DFT results

crystal; symmetry; system; theory; remark; result
Sc4GaC2Bi; P-6m2; -; HSE12s; -; density of states within about 0.4 eV of the Fermi level 0.243 states/eV per atom
A15 Nb3Ir; -; sodium replacing niobium, 1 out of 24; DFT (PBEsol); -; density of states within about 0.4 eV of the Fermi level 0.730 states/eV per atom
Ba5V5O14; P-3m1; -; DFT (PBEsol); -; "density of states within about 0.4 eV of the Fermi level 0.385 states/eV per atom; spin polarisation near the Fermi level 51.81 %; largest spin moment on one atom 1.379 μB"
Y4Ni2InSn4; P-1; neutral Sn vacancy (3-fold site), 33-atom cell; HSE06 hybrid DFT; -; density of states within about 0.4 eV of the Fermi level 0.349 states/eV per atom
Cu2GeTe3; Fdd2; neutral Te vacancy (site 3 of 3), 24-atom cell; DFT (PBEsol); -; density of states within about 0.4 eV of the Fermi level 0.359 states/eV per atom
L10 NiPt; P4/mmm; Cu substituting for Ni, 1 in 16; HSE06 hybrid DFT; doubtful: the run may have ended in a false, metastable or unconverged electronic or spin state; "density of states within about 0.4 eV of the Fermi level 0.306 states/eV per atom; spin polarisation near the Fermi level -30.12 %; net spin moment of the cell 24.39 μB; largest spin moment on one atom 1.444 μB"
Nb3Se; Pm-3n; -; DFT (PBEsol); -; "density of states within about 0.4 eV of the Fermi level 0.543 states/eV per atom; shear modulus (Hill average) 83.39 GPa; Young's modulus (Hill average) 216.8 GPa; elastic constant C11 291.4 GPa; elastic constant C12 125.5 GPa; elastic constant C44 83.67 GPa"
WPt6Ag; P4/mmm; lithium replacing silver, 1 out of 4; MS-PBEl; -; density of states within about 0.4 eV of the Fermi level 0.654 states/eV per atom
Mo4AgCuAl10; Pmmm; neutral copper on the molybdenum site (site 2 of 3), supercell of 32 atoms; r2SCAN meta-GGA; -; density of states within about 0.4 eV of the Fermi level 0.264 states/eV per atom
Au2Ag7Sn3; Amm2; aluminum replacing tin (next to 6 Ag and 6 Sn), 1 out of 9; r2SCAN meta-GGA; -; density of states within about 0.4 eV of the Fermi level 0.288 states/eV per atom
Y3Ir2Ga9; C2/m; silicon replacing gallium (8-fold site), 1 out of 18; r2SCAN meta-GGA; -; density of states within about 0.4 eV of the Fermi level 0.237 states/eV per atom
Al4N2PAs; P3m1; selenium replacing arsenic, 1 out of 4; OFR2; -; density of states within about 0.4 eV of the Fermi level 0.127 states/eV per atom
BaSi2; R-3m; lanthanum replacing barium, 1 out of 8; HSE06 hybrid DFT; doubtful; density of states within about 0.4 eV of the Fermi level 0.174 states/eV per atom
HfTaS2Te2; P3m1; neutral missing tellurium atom (next to 3 Ta), supercell of 24 atoms; rev-vdW-DF2; -; density of states within about 0.4 eV of the Fermi level 0.370 states/eV per atom
TiAl2; Cmmm; silver replacing titanium, with 12.5% silver; DFT-LDA; -; density of states within about 0.4 eV of the Fermi level 0.478 states/eV per atom
Cr3Si-type Nb3Pt; -; -; rev-vdW-DF2; -; density of states within about 0.4 eV of the Fermi level 1.111 states/eV per atom
SrPdSb; I4_1md; calcium replacing strontium, 1 out of 10; DFT (PBEsol); -; density of states within about 0.4 eV of the Fermi level 0.438 states/eV per atom
Cu2ZnAlTe4; Fmm2; -; BLYP; -; density of states within about 0.4 eV of the Fermi level 0.451 states/eV per atom
Ta4CoP; P4/mcc; tellurium replacing phosphorus, 1 out of 4; BEEF-vdW; -; density of states within about 0.4 eV of the Fermi level 0.726 states/eV per atom
SrMg2Rh; R3m; neutral rhodium on the magnesium site (site 2 of 2), supercell of 32 atoms; DFT (PBEsol); -; density of states within about 0.4 eV of the Fermi level 0.576 states/eV per atom
Sc4RhNi2Zn; R-3m; ruthenium replacing rhodium, 1 out of 4; AM05; -; density of states within about 0.4 eV of the Fermi level 0.674 states/eV per atom
Ba3RuFe2O9; P-3m1; -; r2SCAN-L; -; "density of states within about 0.4 eV of the Fermi level 0.362 states/eV per atom; spin polarisation near the Fermi level 25.56 %; largest spin moment on one atom 3.300 μB"
HfTaNbC3; P3m1; boron replacing carbon (site 5 of 6), 1 out of 24; HSE06 hybrid DFT; doubtful: this method may have relaxed the cell to another structure than the given one; density of states within about 0.4 eV of the Fermi level 0.263 states/eV per atom
Cu2HgSnSTe3; Cm; indium replacing mercury, 1 out of 4; r2SCAN+SOC; -; density of states within about 0.4 eV of the Fermi level 0.200 states/eV per atom
HfSnS2Te2; Cm; neutral missing tin atom (next to 4 S and 2 Te), supercell of 36 atoms; SCAN+rVV10; doubtful: a reported test of magnetic order or of stability may not show what is said of it; density of states within about 0.4 eV of the Fermi level 0.127 states/eV per atom
In7AsSb6; Cm; cadmium replacing indium (site 7 of 7), 1 out of 21; HSE06 hybrid DFT; -; density of states within about 0.4 eV of the Fermi level 0.131 states/eV per atom
MoCrC; P3m1; -; DFT-LDA; -; density of states within about 0.4 eV of the Fermi level 0.731 states/eV per atom
rock-salt CdSe; -; germanium replacing selenium, 1 out of 16; TM; doubtful: the average over energy may be far from the value at the Fermi level itself, and can even change the other way; density of states within about 0.4 eV of the Fermi level 0.278 states/eV per atom
Pt5Ag3; Cm; neutral missing platinum atom (site 3 of 3), supercell of 32 atoms; HSE06 hybrid DFT; -; density of states within about 0.4 eV of the Fermi level 0.523 states/eV per atom
Ti2VC2; C2/m; neutral missing carbon atom (next to 5 Ti and 1 V), supercell of 30 atoms; DFT (PBEsol); doubtful: the average over energy may be far from the value at the Fermi level itself, and can even change the other way; density of states within about 0.4 eV of the Fermi level 0.620 states/eV per atom
HfWSi; Pnma; -; optB88-vdW; -; density of states within about 0.4 eV of the Fermi level 0.404 states/eV per atom
Ti4VO8; C2/m; neutral missing titanium atom (site 3 of 3), supercell of 26 atoms; r2SCAN meta-GGA; -; "density of states within about 0.4 eV of the Fermi level 0.243 states/eV per atom; largest spin moment on one atom 1.300 μB"